Simulation summary

1. NbMo [Cmmm]: PBEsol density of states within about 0.2 eV of the Fermi level 0.601 states/eV per atom, mean Fermi velocity 7.851 10⁵ m/s